First-principles data

Q: What does PBEsol give for Y3Si6N11 [P4bm]?
A: The cell parameter a is 9.889 Å, the cell parameter along the c axis is 4.847 Å, the crystal density is 4.128 g/cm3, the average nearest-neighbour interatomic distance is 1.813 Å, the minimum distance from Si to its nearest neighbors is 1.678 Å and the longest Si–X distance (X = first-shell neighbor) is 1.753 Å.